Fe$_5$O$_4$S (space group P6$_3$/mmc, no. 194) / r2SCAN / mass per unit volume 5.84 g/cm^3 / energy relative to competing phases 249 meV/atom / atomisation energy per atom 4.77 eV per atom
CuLa$_3$O$_6$ (space group P2/m, no. 10) / r2SCAN+U / compression modulus 128 GPa
AuCu$_3$O$_2$ (space group I4$_1$32, no. 214), temperature: 300 / Boltzmann equation in PET-MAD, on a structure that the potential relaxed and DFT didn't / wave-like tunneling fraction of κ$_L$ at 300 K from the Boltzmann transport equation with a machine learning potential 20.68 % / four-phonon scattering fraction for heat-carrying phonons at 300 K (BTE, MLIP) 17.4 % / thermal-conductivity-weighted median phonon mean free path at 300 K from the BTE with a machine-learning interatomic potential 4.9 nm / a-axis lattice thermal conductivity at 300 K (BTE, machine-learned potential) 1.71 W/m·K / κ$_L$ along b at 300 K (BTE, MLIP) 1.71 W/m·K / MLIP-based BTE lattice thermal conductivity along c at 300 K 1.71 W/m·K
LaAsSe (space group Pnma, no. 62) / HSE06 / calculated E$_g$ (direct) 0.97 eV
Au$_3$Sc$_2$Sb$_3$ (space group Imm2, no. 44), temperature: 300, bands: hse06, carriers: holes, doping: 19 / perturbation theory (r2SCAN) / high-frequency dielectric constant used as input to AMSET 21.5
CuLiO$_2$ (space group Fd$\bar{3}$m, no. 227) / r2SCAN+U+rVV10 / magnetic moment per atom 0.50 μ_B/atom
Na2CaTa2Nb2O8 (space group Amm2) / r2SCAN / energy relative to competing phases 57 meV/atom
TiGeAs (space group P4/nmm) / r2SCAN / magnetic moment per atom 0.00 μ_B/atom
LuBi3O6 (space group Pc), (010) surface / r2SCAN / γ$_{surf}$ 0.40 J/m²
palladium disulfide (space group Pnnm, no. 58) / r2SCAN / enthalpy of formation -0.28 eV per atom; vs lab value: PdS2 (Pbca): formation enthalpy -19.4 kcal/mol (298 K)
Hg$_4$NiAs$_4$P$_6$ (space group F$\bar{4}$3m, no. 216) / r2SCAN+rVV10 / enthalpy of formation 0.03 eV per atom
Pt$_3$NaP (space group P4/nmm, no. 129) / PBEsol / magnetic moment per atom 0.00 μ_B/atom
Mg$_2$GeS$_3$ (space group P2$_1$/m, no. 11) / HSE06+D3 / enthalpy of formation -1.19 eV per atom
calcite-type scandium orthoborate (space group R$\bar{3}$c, no. 167), gap: G0W0 / the Bethe-Salpeter equation (on r2SCAN's bands) / E$_b$^BSE (lowest singlet exciton) 1.048 eV / E(first bright exciton) − E(S$_1$) 0.000 meV / energy spacing from the lowest singlet exciton (S$_1$) to the first nondark one 0.000 meV / first bright exciton's total oscillator strength 0.62 per nm³ / lowest bright exciton oscillator strength for optimally polarised light 1.8 per nm³ / E(S$_1$) − E(T$_1$) 57.7 meV
AlGaCdSiAs$_4$ (space group I$\bar{4}$, no. 82) / r2SCANh / static ε$_r$ 12.3
Cs2SnH2F4 (space group I4/mmm) / r2SCAN+rVV10 / magnetic moment per atom 0.00 μ_B/atom